Compound; Case; Method; Remark; ZPE-uncorrected reaction energy (electronic energies only) [eV]; Δ_rG at 200 °C, p_i = 1 bar for every gas [eV]; Δ_rG at 300 °C, p_i = 1 bar for every gas [eV]; Δ_rG at 400 °C, p_i = 1 bar for every gas [eV]
the reaction Ni(Me-amd)2(g) + 2 Al(C2H5)3(g) → Ni(s) + 2 Al(Me-amd)(C2H5)2(g) + C2H4(g) + C2H6(g); Me-amd: N,N'-dimethylacetamidinate; rev-vdW-DF2; this method missed its lab check, putting depositions too far uphill; -3.91; -4.45; -4.56; -4.67
gas-to-solid reaction forming one TiSi2(s) from TiCl4(g) and 8 SiH3Cl(g), with 6 SiCl2(g) and 12 H2(g) as by-products; -; optB88-vdW//rev-vdW-DF2; this method missed its lab check, putting depositions too far uphill; 8.15; 2.27; 1.19; 0.09
reaction MoOCl4(g) + 5 BH3(g) → Mo(s) + 4 BH2Cl(g) + BH2OH(g) + 2 H2(g); -; r²SCAN+rVV10//rev-vdW-DF2; this method missed its lab check, putting depositions too far uphill; -4.50; -5.11; -5.24; -5.38
the reaction Sc(MeCp)3(g) + 3 Al(C2H5)3(g) → Al3Sc(s) + 3 cyclo[C(CH2)CHCHCHCH](g) + 9 C2H4(g) + 6 H2(g); -; RPBE//rev-vdW-DF2; this method missed its lab check, putting depositions too far uphill; 11.27; 0.75; -1.07; -2.88
the reaction Ir(CH2CHCHCH2)Cp(g) + 25/2 H2(g) → Ir(s) + 9 CH4(g); -; rev-vdW-DF2; this method missed its lab check, putting depositions too far uphill; -11.40; -7.41; -6.97; -6.49
reaction 3/2 [RhCl3]2(g) + 7 SiH4(g) → Rh3Si4(s) + 3 SiHCl3(g) + 25/2 H2(g); -; optB88-vdW//rev-vdW-DF2; this method missed its lab check, putting depositions too far uphill; -17.00; -20.43; -21.07; -21.74
reaction MoCl4(g) + Si3H8(g) → MoSi2(s) + SiCl4(g) + 4 H2(g); -; r²SCAN+rVV10//rev-vdW-DF2; this method missed its lab check, putting depositions too far uphill; -4.52; -5.70; -5.92; -6.14
reaction IrF6(g) + 3/2 Al(CH3)3(g) → IrAl(s) + 1/2 AlF3(g) + 9/2 CH3F(g), per IrF6 consumed; -; rev-vdW-DF2; this method missed its lab check, putting depositions too far uphill; -7.72; -8.85; -9.12; -9.36
reaction Co(CO)3(NO)(g) + SiHCl3(g) + 7/2 H2(g) → CoSi(s) + 3 CO(g) + 3 HCl(g) + NH3(g) + H2O(g); -; rev-vdW-DF2; this method missed its lab check, putting depositions too far uphill; 0.68; -0.84; -1.21; -1.57
reaction Ru(C6H6)(chd)(g) + 12 HCOOH(g) → Ru(s) + 24 CO(g) + 19 H2(g); chd: 1,3-cyclohexadiene; RPBE//rev-vdW-DF2; this method missed its lab check, putting depositions too far uphill; 24.28; -0.74; -4.92; -9.12
reaction Cu(acac)2(g) + 2 [AlI3]2(g) + 4 H2(g) → CuAl2(s) + 2 Al(acac)I2(g) + 8 HI(g); acac: acetylacetonate; optB88-vdW//rev-vdW-DF2; this method missed its lab check, putting depositions too far uphill; 3.90; 1.52; 1.08; 0.65
overall reaction IrH(PF3)4(g) + (1/3) Si3H8(g) = IrSi(s) + 4 PF3(g) + (11/6) H2(g); -; rev-vdW-DF2; this method missed its lab check, putting depositions too far uphill; 0.42; -2.96; -3.59; -4.22
reaction [RhCl(CO)2]2(g) → 2 Rh(s) + 2 C(s) + 2 CO2(g) + Cl2(g); -; rev-vdW-DF2; this method missed its lab check, putting depositions too far uphill; -0.16; -1.04; -1.21; -1.38
the reaction 4 CoSi(s) + Co(CH2CHCH2)(CO)3(g) → 5/2 Co2Si(s) + 3/2 SiO2(s) + 19/4 C(s) + 5/4 CH4(g); -; RPBE//rev-vdW-DF2; this method missed its lab check, putting depositions too far uphill; -6.76; -6.10; -5.97; -5.83
the reaction NiCp2(g) + SiH4(g) → NiSi(s) + 2 CpH(g) + H2(g); -; RPBE//rev-vdW-DF2; this method missed its lab check, putting depositions too far uphill; -1.89; -2.38; -2.50; -2.62
the reaction 1/2 [CoCl2]2(g) → Co(s) + Cl2(g); -; r²SCAN+rVV10//rev-vdW-DF2; this method missed its lab check, putting depositions too far uphill; 1.73; 1.59; 1.56; 1.54
reaction 2 Ru(dmbd)(CO)3(g) + 3 SiH3N(CH3)2(g) → Ru2Si3(s) + 3 CH3NCH2(g) + 6 C2H2(g) + 6 CO(g) + 10 H2(g); dmbd: 2,3-dimethylbutadiene; r²SCAN+rVV10//rev-vdW-DF2; this method missed its lab check, putting depositions too far uphill; 23.82; 8.26; 5.52; 2.77
reaction PtF6(g) + 3 SiH3CH3(g) → PtSi(s) + 2 SiF3CH3(g) + 9/2 H2(g) + CH3(g); -; rev-vdW-DF2; this method missed its lab check, putting depositions too far uphill; -16.08; -18.11; -18.49; -18.88
reaction 1/2 [RhCl3]2(g) + SiH3CH3(g) → Rh(s) + SiCl3CH3(g) + 3/2 H2(g); -; r²SCAN+rVV10//rev-vdW-DF2; this method missed its lab check, putting depositions too far uphill; -4.38; -4.78; -4.86; -4.93
reaction Co(tmeda)Cl2(g) + Si3H8(g) → CoSi2(s) + tmeda(g) + SiCl2(g) + 4 H2(g); tmeda: tetramethylethylenediamine; RPBE//rev-vdW-DF2; this method missed its lab check, putting depositions too far uphill; -1.04; -3.41; -3.84; -4.27
reaction Ti(CH3)Cl3(g) + 5 Al(CH3)2Cl(g) + 7/2 H2(g) → TiAl(s) + 4 Al(CH3)Cl2(g) + 7 CH4(g); -; RPBE//rev-vdW-DF2; this method missed its lab check, putting depositions too far uphill; -4.92; -4.50; -4.53; -4.54
reaction Ru(s) + SiH(CH3)3(g) → RuSi(s) + 1/2 C(s) + 5/2 CH4(g); -; RPBE//rev-vdW-DF2; not checked against measurements; -1.55; -2.28; -2.44; -2.58
reaction 3 IrCp(CO)2(g) + 5 SiH3CH3(g) → Ir3Si5(s) + 3 CpH(g) + 5/2 C2H4(g) + 6 CO(g) + 17/2 H2(g); -; RPBE//rev-vdW-DF2; this method missed its lab check, putting depositions too far uphill; 3.34; -4.41; -5.84; -7.26
reaction Al(C2H5)3(g) + RuO4(g) → RuAl(s) + 3/2 C2H4(g) + 3/2 C2H6(g) + 2 O2(g); -; RPBE//rev-vdW-DF2; this method missed its lab check, putting depositions too far uphill; 2.11; 0.13; -0.26; -0.65